Computed values

C$_{4}$H$_{3}$KN$_{2}$O$_{4}$ [No. 15], (001) facet, outermost layer O, subsurface K, from the bulk band edges
functional: HSE
CBM depth below vacuum: 2.19 eV

BiSnSbO$_{6}$ [No. 149], Nb substitutional on Sn
functional: HSE
(+/0) CTL above the VBM: 2.77 eV
donor ionization energy (+/0): 0.68 eV
acceptor ionization energy (0/-): 3.04 eV
(0/-) CTL below the CBM: 0.41 eV